Calculated properties

Within r2SCAN+U, UFr$_3$F$_7$ (space group Cm) is found to have a magnetisation of 0.084 T.
Within r2SCAN+U+rVV10, VNa$_2$RbCl$_6$ (space group R3) is found to have a magnetisation of 0.089 T.
Within r2SCAN, Fr2In(IO3)6 (space group R-3) is found to have a magnetisation of 0.024 T and a spin polarisation at Fermi level of -73 %.
Within r2SCAN, Zr9Mo4Fe (space group P63/mmc) is found to have a magnetisation of 0.046 T and a spin polarisation at Fermi level of -6 %.
ZnNi2O4 (space group I41/amd) was studied in r2SCAN+U, where its magnetisation equals 0.34 T.
BaEuInNbO6 (space group F-43m) was studied in r2SCAN, where its magnetisation equals 0.58 T.
Within r2SCAN+U, Cu3Mn(PO4)4 (space group Pm) is found to have a magnetisation of 0.16 T.
Within r2SCAN, Cu$_2$La$_3$SrO$_8$ (space group Amm2) is found to have a magnetisation of 0.063 T and a spin polarisation at Fermi level of -90 %.